DFT results

CaSc4Pd5, (110)-oriented film, about 9 Å thick (on the ordered crystal's own axes), with La for the outermost Ca by DFT-PBEsol → workfunction 3.4 eV
tetragonal NbAu4(110) surface [I4/m], 13.5 Å film by DFT-PBEsol → workfunction 5.2 eV
cubic uranium trisilicide (USi3) [Pm-3m], (111) face, 11.5 Å film by HSEsol → workfunction 3.7 eV
Mg5YAg6 [P2/m], (001) surface, 14.2 Å film by DFT-PBEsol → workfunction 4.1 eV
hexagonal Zr2Ga(10-10) surface [P63/mmc], 16.7 Å film by DFT (LDA) → workfunction 3.9 eV
orthorhombic TiMo3(010) surface [Cmmm], 4.5 Å film by DFT-HSE06 → workfunction 4.6 eV
rhombohedral CoAgCu2(11-20) surface [R3m], 3.9 Å film by DFT-r2SCAN → workfunction 4.4 eV
HfZrSn [P-62m], (10-10) surface, 20.0 Å film by DFT-r2SCAN → workfunction 3.9 eV
monoclinic RhPt8Al2(001) surface [C2/m], 17.7 Å film by TM → workfunction 4.8 eV
cubic PtBiSb(001) surface [P213], 9.9 Å film by DFT-PBEsol → workfunction 4.4 eV
Ta4NbW [P4/mmm], (101) surface, 9.3 Å film by TM → workfunction 3.9 eV
monoclinic TaPd2Au6(001) surface [C2/m], 12.2 Å film by MS-B86bl → workfunction 4.8 eV
tetragonal Y5NiSe4(110) surface [I4/m], 12.6 Å film by DFT (LDA) → workfunction 3.5 eV
LiSrZnF6 [P312], (11-20) surface, 5.1 Å film by DFT-r2SCAN → workfunction 8.8 eV
WMo2SnS8 [Pm], sheet, 1 layer by rev-vdW-DF2 → workfunction 5.7 eV
NiCu2Sn4 [C2/m], (010) surface, 10.3 Å film by TM → workfunction 4.4 eV
hexagonal La3Rh2CuIn3(10-10) surface [P-62m], 6.5 Å film by DFT-HSE06 → workfunction 2.7 eV
LiZrPtGa [F-43m], (110) surface, 11.1 Å film by r2SCAN+rVV10 → workfunction 3.3 eV
tetragonal MgPtIn(100) surface [I4mm], 8.7 Å film by DFT-r2SCAN → workfunction 3.9 eV
hexagonal TiCu3Al2(10-10) surface [P63/mmc], 10.6 Å film by DFT-PBEsol → workfunction 4.5 eV
eta-AuSn4(010) surface [Ccce], 11.8 Å film by DFT-PBEsol → workfunction 4.1 eV
monoclinic Ca2W2N5(001) surface [C2/m], 11.4 Å film by rMS-RPBEl → workfunction 2.4 eV
hexagonal Ba2Ag3In6(10-10) surface [P-62m], 14.9 Å film by DFT-PBEsol → workfunction 3.1 eV
orthorhombic NbVMo2B4(010) surface [Amm2], 7.9 Å film by DFT-HSE06 → workfunction 4.2 eV
tetragonal Sc3Co2Zn(101) surface [P4/mmm], 8.9 Å film by DFT-r2SCAN → workfunction 3.5 eV
monoclinic Ti2Al5(100) surface [C2/m], 11.3 Å film by DFT-r2SCAN → workfunction 3.7 eV
trigonal Pd2Ni2AgIn5(11-20) surface [P3m1], 8.8 Å film by DFT-r2SCAN → workfunction 4.5 eV
NbAu2 [P6/mmm], (11-20) surface, 11.6 Å film by DFT-HSE06 → workfunction 5.0 eV
Mg4In5Ga, (001) film, about 14 Å thick (on the ordered crystal's own axes), with Al for the outermost In by HISS → workfunction 3.9 eV
tetragonal SrCaAg(100) surface [I4mm], 9.5 Å film by DFT (LDA) → workfunction 2.3 eV
NbW4S5Se5, two-dimensional structure by DFT-PBEsol (remark: doubtful) → workfunction 5.5 eV
ErTl [Pm-3m], (110) surface, 5.3 Å film by DFT-r2SCAN (remark: doubtful) → workfunction 3.6 eV